First-principles data

MgFe2Pd9 in P4/mmm, neutral Pd-on-Mg antisite, 48-atom cell, from the pure elements
functional: MACE-MPA-0 (machine-learned potential)
energy of formation: 1.82 eV